First-principles data

Compound  Space group  System  Functional  Result
Cs4ZnCl6  Im-3m  at 1.5 GPa  PBE0@PBE  computed smallest direct gap 6.213 eV
Co3NiGe4  R3  +1.6% biaxial strain in the (0001) plane  BLYP  E<sub>strained</sub> − E<sub>unstrained</sub> 3.133 meV atom⁻¹; mean biaxial stress (tension positive) 2.190 GPa